DFT results

compound & symmetry & method & wavenumber of the lowest-lying optical phonon at the Brillouin zone centre (negative if imaginary) [cm⁻¹] \\
\hline
TaNbCN & #123 & PET-OMAD-S (machine-learned potential) & -122.4 \\